DFT results

| crystal | symmetry | system | theory | remark | surface energy per unit area [J/m^2] | expt. |
|---|---|---|---|---|---|---|
| Nb4AuAlC2 | P-6m2 | (11-20) surface, 7.8 Å film | DFT-PBEsol | - | 2.76 | - |
| Al2SrH2 | No. 164 | (11-20) face, slab thickness = 6.8 Å | DFT-HSE06 | doubtful: it includes the strain energy of another functional's geometry | 1.15 | - |
| SnPt2 | No. 139 | (100) face, slab thickness = 9.8 Å | HSEsol | doubtful: it includes the strain energy of another functional's geometry | 1.51 | - |
| AlBN2 | Pc | (010) surface, 5.6 Å film | DFT-PBEsol | - | 2.37 | - |
| PdRh3 | No. 123 | (110) face, slab thickness = 3.8 Å | GAM | doubtful: it includes the strain energy of another functional's geometry | 2.01 | - |
| InAg2Zr | No. 99 | (110) face, slab thickness = 6.8 Å | DFT-r2SCAN | - | 1.14 | - |
| CuW4Ta5 | No. 123 | (101) face, slab thickness = 12.6 Å | PET-OMAD-S (machine-learned potential) | - | 3.36 | - |
| Bi2MgBa2 | No. 36 | (100) face, slab thickness = 9.9 Å | DFT-r2SCAN | - | 0.65 | - |
| Ti5Si | No. 65 | (100) face, slab thickness = 7.8 Å | PET-OMAD-S (machine-learned potential) | - | 1.74 | - |
| MgRb2Cl2Br2 | No. 139 | (100) face, slab thickness = 5.0 Å | PET-MAD-S 1.6 (machine-learned potential) | - | 0.21 | - |
| MoTi4C4 | No. 87 | (100) face, slab thickness = 13.5 Å | r²SCAN+SOC | doubtful: it includes the strain energy of another functional's geometry | 2.66 | - |
| InPdZr6 | No. 139 | (100) face, slab thickness = 4.4 Å | PET-OMat-S (machine-learned potential) | - | 1.25 | - |
| hcp gold | No. 194 | (11-20) face, slab thickness = 7.2 Å | DFT-PBEsol | doubtful | 1.16 | Au (Fm-3m): mean surface energy = 1.35 J/m² |
| FeCoNi3 | R3m | (11-20) surface, 6.1 Å film | DFT-PBEsol | - | 2.72 | - |
| AuSb | No. 62 | (100) face, slab thickness = 12.3 Å | SevenNet-l3i5 (machine-learned potential) | - | 0.37 | - |
| Pd8Mo | No. 139 | (100) face, slab thickness = 8.2 Å | TM | doubtful: it includes the strain energy of another functional's geometry | 2.30 | - |
| Ga4V2Zr | No. 139 | (101) face, slab thickness = 4.0 Å | PET-OMat-S (machine-learned potential) | - | 1.33 | - |
| FeHfScMg | No. 99 | (110) face, slab thickness = 8.6 Å | HSE12+SOC | doubtful: it includes the strain energy of another functional's geometry | 1.52 | - |
| SnNiRhLaSb | No. 129 | (100) face, slab thickness = 8.8 Å | DFT-HSE06 | doubtful: it includes the strain energy of another functional's geometry | 1.09 | - |
| La4PdZn | P4/mcc | (101) surface, 9.3 Å film | DFT-r2SCAN | doubtful: it includes the strain energy of another functional's geometry | 0.75 | - |
| Cu8Si | No. 139 | (100) face, slab thickness = 15.0 Å | DFT-PBEsol | - | 1.80 | - |
| Au2Ca2Ba | No. 139 | (100) face, slab thickness = 9.6 Å | DFT-PBEsol | - | 0.54 | - |
| NbRhO4 | No. 13 | (001) face, slab thickness = 10.2 Å | vdW-DF-cx | doubtful: it includes the strain energy of another functional's geometry | 1.79 | - |
| CoZrGe | No. 129 | (100) face, slab thickness = 13.3 Å | DFT-PBEsol | - | 2.22 | - |
| tetragonal AgCsCl2 | - | (100) face, slab thickness = 9.9 Å | WC | doubtful: it includes the strain energy of another functional's geometry | 0.18 | - |
| Sc2AsS | No. 166 | (10-10) face, slab thickness = 10.8 Å | DFT-r2SCAN | - | 1.60 | - |
| ZrCr2S4 | No. 12 | (001) face, slab thickness = 5.4 Å | DFT (LDA) | doubtful: it includes the strain energy of another functional's geometry | 0.51 | - |
| SnGe4Te5 | No. 8 | (010) face, slab thickness = 6.3 Å | rVV10 | doubtful: it includes the strain energy of another functional's geometry | 0.51 | - |
| Ti2CO | I41/amd | (110) surface, 7.5 Å film | SCAN+rVV10 | doubtful: it includes the strain energy of another functional's geometry | 3.12 | - |
| CrHf2B6 | No. 191 | (10-10) face, slab thickness = 13.8 Å | DFT-PBEsol | - | 3.29 | - |
| Ag7Pd2 | No. 162 | (10-10) face, slab thickness = 4.3 Å | EAM (force field) | - | 1.29 | - |
| Hf5N4 | No. 87 | (100) face, slab thickness = 14.2 Å | BEEF-vdW | doubtful: it includes the strain energy of another functional's geometry | 2.20 | - |